Calculations on F ingress at the Al-terminated (110) face of Al3Ti (1.4 F/nm², most stable site at depth ≤ 2.15 Å → most stable site at 2.15–5 Å depth) with rev-vdW-DF2 + harmonic transition-state theory (remark: not checked against measurements) yield a log10 of the rate constant in s⁻¹ (200 °C) of 9.3, a log10 of the rate constant in s⁻¹ (300 °C) of 9.9 and a log10 of the rate constant in s⁻¹ (400 °C) of 10.3.
Calculations on the reaction Mg-O + NH3 → Mg-NH2 + H-O of one molecule with one Mg-O bond in CaMgSi2O6 (amorphous) (one 1.99 Å bond taken as typical, Mg (attacked, 5 O neighbours) and O (leaving, 1 Si, 1 Mg and 1 Ca neighbours at 101° and 114° to the bond)) with transition-state theory on r²SCAN+rVV10 (remark: not checked against measurements; a learned potential made the glass; other bonds change too; may be several orders of magnitude too high; the search is unsure in glasses with a metal; includes the molecule's move from another atom, where it may react more easily; the product is barely a minimum; no tunnelling or back reaction) yield a log10 of the rate constant in s⁻¹ (once the molecule is beside the bond, 25 °C) of -19.9.
With r²SCAN+rVV10 + harmonic transition-state theory on rescaled rev-vdW-DF2 geometries and vibrations, we obtain for near-surface diffusion of atomic F into the Cu(100) slab (the most weakly bound atom of an adsorbed layer of 10.2 F atoms/nm² (6 per cell), with the others left on the surface, from its most stable site on the surface to that 2.15 to 4.3 Å deep) (remark: not checked against measurements; a lower route may have been missed; rough, as the saddle is mainly a motion of other atoms; the saddle leads to a state with another adatom moved) a log10 of the rate constant in s⁻¹ (200 °C) of -19.0, a log10 of the rate constant in s⁻¹ (300 °C) of -13.6 and a log10 of the rate constant in s⁻¹ (400 °C) of -9.7.
Calculations on outward diffusion of H at the Pd(111) surface (the most weakly bound atom of an adsorbed layer of 15.1 H atoms/nm² (9 per cell), with the others left on the surface, from its most stable site up to 2.15 Å deep to that on the surface, no tunneling) with RPBE + harmonic transition-state theory on rescaled rev-vdW-DF2 geometries and vibrations (remark: not checked against measurements) yield a log10 of the rate constant in s⁻¹ (200 °C) of 10.7, a log10 of the rate constant in s⁻¹ (300 °C) of 11.0 and a log10 of the rate constant in s⁻¹ (400 °C) of 11.2.
Calculations on outward migration of atomic fluorine at the silicon-terminated (011) surface of PtSi (b < a < c, 1.3 F/nm², deeper (2.37–4.73 Å) to shallower (≤ 2.37 Å) most stable site) with RPBE + harmonic transition-state theory on rescaled rev-vdW-DF2 geometries and vibrations (remark: not checked against measurements) yield a log10 of the rate constant in s⁻¹ (200 °C) of 0.3, a log10 of the rate constant in s⁻¹ (300 °C) of 2.5 and a log10 of the rate constant in s⁻¹ (400 °C) of 4.0.
Calculations on in-diffusion of N at Si/Ti-terminated C54-TiSi2(131) (axes a < b < c, the most weakly bound atom of an adsorbed layer of 5.4 N atoms/nm² (4 per cell), with the others left on the surface, from its most stable site up to 2.15 Å deep to that 2.15 to 4.3 Å deep) with r²SCAN+rVV10 + harmonic transition-state theory on rescaled rev-vdW-DF2 geometries and vibrations (remark: not checked against measurements; metastable, as a structure with a displaced host atom lies lower) yield a log10 of the rate constant in s⁻¹ (200 °C) of -9.9, a log10 of the rate constant in s⁻¹ (300 °C) of -5.9 and a log10 of the rate constant in s⁻¹ (400 °C) of -3.1.